Calculated properties

Q: What does LC-ωPBE + transition-state theory with a kT/h prefactor give for a Si dangling bond (backed by three Si, a centre of the Pb family) near the interface of SiO2 on a Si(110) substrate (0.9 Å into the Si from interface 1, total charge 0, reaction: Si• + NH3 → Si-NH2 + H) (remark: one path at one site in one model; the released atom ends up bonded, not free; an end point may not be fully relaxed; more than one step, with one saddle converged; not checked against measurements)?
A: The log10 of the zero-point-corrected reverse rate per second (at 125 °C) is 4.2 and the log10 of the zero-point-corrected reverse rate per second (at 400 °C) is 8.0.

Task: estimate the HSE06 + transition-state theory with a kT/h prefactor result for a threefold-coordinated As with a dangling bond, bonded to one As, one Ga and one In, near the interface of Al2O3 on the As-terminated In0.5Ga0.5As(001) surface (1.4 Å into the In0.5Ga0.5As from interface 2, the lower As-terminated (001) face of In0.5Ga0.5As against Al2O3, total charge 0, reaction: among the atoms of As• + HF, a step that breaks As-H and forms As-H) (remark: one path at one site in one model; a more direct path may be much lower; the dangling bond's spin starts on another atom; more than one step, with one saddle converged; the products have a lower arrangement; not checked against measurements).
Answer: log10 of the zero-point-corrected reverse rate per second (at 125 °C) -13.2 and log10 of the zero-point-corrected reverse rate per second (at 400 °C) -2.3

Q: What does HISS + transition-state theory with a kT/h prefactor give for a Si dangling bond (backed by two N and one O) near the interface of Si2N2O on Si(001) (3.4 Å into the amorphous Si2N2O from interface 2, total charge 0, reaction: Si-F + H2O → Si-OH + HF) (remark: one path at one site in one model; the end differs between HSE06 and r2SCAN; not checked against measurements)?
A: The log10 of the zero-point-corrected reverse rate per second (at 125 °C) is -4.2 and the log10 of the zero-point-corrected reverse rate per second (at 400 °C) is 3.0.

Task: estimate the HISS + transition-state theory with a kT/h prefactor result for near-interface N vacancy in Al2O3/GaN(0001) (6.2 Å into the GaN from interface 2, the N face, (000-1), of GaN against Al2O3, total charge +1, reaction: the N vacancy + H2 → 2 H on its cations) (remark: one path at one site in one model; not checked against measurements).
Answer: log10 of the zero-point-corrected reverse rate per second (at 125 °C) -15.9 and log10 of the zero-point-corrected reverse rate per second (at 400 °C) -3.9